Calculated properties

Crystal	Symmetry	Functional	Relative energy vs. Pmn21 ordering [meV per atom]
Mg2GaSbN4	Pm, no. 6	DFT-HSE06	72.66